| Formula | Space group | Functional | Remark | ΔHf [eV atom⁻¹] |
|---|---|---|---|---|
| Pd4CuIn3 | P4/mmm | MS1 | doubtful: it includes the strain energy of another functional's geometry | -0.5 |
| Hf2Ti3MoN6 | P-3m1 | WC | doubtful: it includes the strain energy of another functional's geometry | -1.9 |